Calculated properties

At the r²SCAN-D4//ωB97X-D3(BJ) level, the gas-phase silylation Pt(CH3)2(CO)2 + SiH4 → Pt(SiH3)(CH3)(CO)2 + CH4 (remark: not checked against measurements) shows a reaction enthalpy at 298 K of -85.7 kJ/mol.

At the r2SCAN level, the intrinsic stacking fault (ISF) on (111) in cubic carbon (space group No. 227) (biaxially compressed by 2% in the plane, recurring with a period of 47 Å) (remark: not checked against measurements; a shift away from the gap comes only from the repetition) shows a computed band gap narrowing of 0.008 eV, a valence band edge relative to the perfect crystal's of 0.046 eV and a conduction band edge relative to the perfect crystal's of 0.038 eV.